DFT results

[RPBE//r2SCAN+rVV10] (101)-oriented alpha-cristobalite SiO₂ with a silanol number of 4.9 OH/nm2 (all single silanols), reaction O-Zr(NMe2)(OH)2* + H2O → O-Zr(OH)3* + HNMe2 (co-reactant's ligand exchange; following O-H* + Zr(NMe2)4 → O-Zr(NMe2)3* + HNMe2 and then O-Zr(NMe2)3* + H2O → O-Zr(NMe2)2(OH)* + HNMe2 and then O-Zr(NMe2)2(OH)* + H2O → O-Zr(NMe2)(OH)2* + HNMe2; the grafted Zr is bonded to one O and one OH of the surface), 1.63 nm² cell (remark: r2SCAN+rVV10 missed its lab check on barriers): activation barrier (from the adsorbed state) = 0.43 eV, transition-state energy (relative to the separated reactants) = 0.05 eV, reverse barrier (from the adsorbed products) = 0.88 eV, overall barrier (largest rise from any state to a later one, desorption included) = 0.43 eV